1. C1 O2 V2, two-dimensional crystal: GGA-PBEsol average nearest-neighbour interatomic distance 1.957 angstrom, distance between the outermost atomic planes 4.382 angstrom, unit-cell parameter a 2.864 angstrom, V-site bond length averaged over the 6 nearest neighbours 1.985 angstrom
2. InAlAsSb (Pmm2), +1.5% biaxial strain in the (100) plane, other dimensions held: GGA-PBE average nearest-neighbour interatomic distance 2.643 angstrom, minimum distance from Sb to its nearest neighbors 2.712 angstrom, distance from Sb to its farthest first-shell neighbor 2.840 angstrom
3. Bi2 Se1 Te2, two-dimensional crystal: GGA-PBE average nearest-neighbour interatomic distance 3.045 angstrom, distance between the outermost atomic planes 7.442 angstrom, unit-cell parameter a 4.348 angstrom, Se-site bond length averaged over the 3 nearest neighbours 2.906 angstrom
4. Ge3 O8 Si1 (R-3), +1.6% uniaxial strain along [1-100], other dimensions held: GGA-PBEsol average nearest-neighbour interatomic distance 1.863 angstrom, minimum distance from Ge to its nearest neighbors 1.899 angstrom, distance from Ge to its farthest first-shell neighbor 1.976 angstrom